Compound; Case; Functional; Remark; Size of the quadrupole coupling C_Q of ¹⁷O (mean over the 5 sites where it's bonded to 1 In, 1 Ga and 2 Zn) [MHz]; 4-site mean of the magnitude of C_Q = eQV_zz/h for O-17 bound to 1 In and 3 Zn [MHz]
amorphous form of InGaZnO4; O atom (of those within 4 Å) whose 1s level changes most at an O vacancy (charge 0); HSE06 on r²SCAN geometries; "such values missed their lab check; a learned potential made the glass; some sites may ionize in a larger cell; some sites include a lasting rearrangement of the glass"; 2.57; 2.78